First-principles data

According to DFT-r2SCAN, orthorhombic Ba2In2O5 (uniaxial strain ε = -1% along [010]) has an energy relative to the unstrained cell of 0.599 meV/atom and a uniaxial stress, positive in tension of -0.992 GPa.

At the DFT-r2SCAN level, hafnon (HfSiO4) (uniaxial strain ε = -0.5% along [001]) shows an energy relative to the unstrained cell of 0.400 meV/atom and a uniaxial stress, positive in tension of -2.109 GPa.

At the vdW-DF level, AlBiS in #36 ((001) in-plane biaxial strain of -3%) (remark: doubtful) shows an energy relative to the unstrained cell of 13.92 meV/atom.

At the DFT-PBEsol level, Rb3KCu2Sb2 in Pm (-3.6% uniaxial strain along [100], other dimensions held) shows an energy relative to the unstrained cell of 4.176 meV/atom and a uniaxial stress, positive in tension of -1.076 GPa.

According to MACE-MPA-0 (machine-learned potential), Fe3Ir in P63/mmc (+3% biaxial strain in the (0001) plane) has an energy relative to the unstrained cell of 12.46 meV/atom and a mean in-plane stress, positive in tension of 5.309 GPa.

At the DFT-PBEsol level, Zn2HgTe3 in #1 (uniaxial ε_[001] = +2.4%, ε⊥ = 0) shows an energy relative to the unstrained cell of 3.866 meV/atom and a uniaxial stress, positive in tension of 1.884 GPa.

According to MACE-MPA-0 (machine-learned potential), LaFeSi3 in #107 (uniaxial strain ε = -3% along [110]) has an energy relative to the unstrained cell of 7.634 meV/atom and a uniaxial stress, positive in tension of -4.937 GPa.

At the PET-OMAD-S (machine-learned potential) level, Nb4Au in #69 (uniaxial strain ε = +2.4% along [001]) shows an energy relative to the unstrained cell of 3.391 meV/atom and a uniaxial stress, positive in tension of 2.606 GPa.